## PdSn₄(110) surface (Ccce), 8.4 Å thick film
WC results
D(E) averaged from about 0.2 eV below to about 0.2 eV above EF: 0.450 states/eV per atom